DFT results

polar orthorhombic (Pca21) ZrO2 with Ba on 6.25% of the cation sites and Nb on 12.5% of the cation sites, stress-free, one quasi-random Zr26Nb4Ba2O64 cell, single domain, axis 1 the long one and 3 along the polarization as counted from fluorite / r2SCAN+rVV10 (remark: not checked against measurements) / elastic stiffness coefficient c11 (Voigt notation): 301 GPa / elastic stiffness coefficient c22 (Voigt notation): 323 GPa / elastic stiffness coefficient c33 (Voigt notation): 317 GPa / elastic stiffness coefficient c23 (Voigt notation): 111 GPa / elastic stiffness coefficient c13 (Voigt notation): 90 GPa / elastic stiffness coefficient c12 (Voigt notation): 116 GPa